Computed values

According to RPBE, a (101)-oriented ScNiGe surface [Pnma] has a final-state energy E_FS for CH4 dissociation (adjacent fragments, RPBE) of -0.29 eV. According to RPBE, a (110)-oriented ScIrSb surface [F-43m] (remark: on (110), nearest to Ir) has a final-state energy E_FS for CH4 dissociation (adjacent fragments, RPBE) of 0.22 eV. According to RPBE, a (10-10)-oriented NiPtSn2 surface [P-3m1] (remark: on (10−10), nearest to Ni) has a final-state energy E_FS for CH4 dissociation (adjacent fragments, RPBE) of 1.75 eV. According to RPBE, a (131)-oriented AcPt2Ge surface [Cmcm] (remark: on (131), nearest to Ac and Pt) has a final-state energy E_FS for CH4 dissociation (adjacent fragments, RPBE) of 1.03 eV. At the RPBE level, the (10-11) surface of TbPtP [P-6m2] shows a final-state energy E_FS for CH4 dissociation (adjacent fragments, RPBE) of 0.17 eV. According to RPBE, the (10-12) surface of ThCuGe [P63/mmc] has a final-state energy E_FS for CH4 dissociation (adjacent fragments, RPBE) of 0.08 eV. According to RPBE, a (111)-oriented NdNiC2 surface [Amm2] has a final-state energy E_FS for CH4 dissociation (adjacent fragments, RPBE) of 0.22 eV. According to RPBE, a (10-14)-oriented LaZrN2 surface [R-3m] has a final-state energy E_FS for CH4 dissociation (adjacent fragments, RPBE) of 0.43 eV. At the RPBE level, a (112)-oriented Pd4P surface [P-421c] shows a final-state energy E_FS for CH4 dissociation (adjacent fragments, RPBE) of 0.76 eV. At the RPBE level, a (10-11)-oriented EuPdCu4 surface [P-6m2] shows a final-state energy E_FS for CH4 dissociation (adjacent fragments, RPBE) of 0.49 eV. At the RPBE level, a (110)-oriented AcNi2Ga3 surface [Cmcm] shows a final-state energy E_FS for CH4 dissociation (adjacent fragments, RPBE) of 0.44 eV. At the RPBE level, a (100)-oriented GdIrSb surface [Pnma] shows a final-state energy E_FS for CH4 dissociation (adjacent fragments, RPBE) of 0.35 eV. At the RPBE level, a (10-14)-oriented ZrTaC2 surface [R-3m] shows a final-state energy E_FS for CH4 dissociation (adjacent fragments, RPBE) of 1.20 eV. According to RPBE, a (001)-oriented La2CoCuGa6 surface [P4mm] has a final-state energy E_FS for CH4 dissociation (adjacent fragments, RPBE) of 0.16 eV. According to RPBE, the (210) surface of MgPd2 [Pnma] has a final-state energy E_FS for CH4 dissociation (adjacent fragments, RPBE) of 0.91 eV. At the RPBE level, a (11-21)-oriented TbRhSn surface [P-62m] shows a final-state energy E_FS for CH4 dissociation (adjacent fragments, RPBE) of 0.33 eV.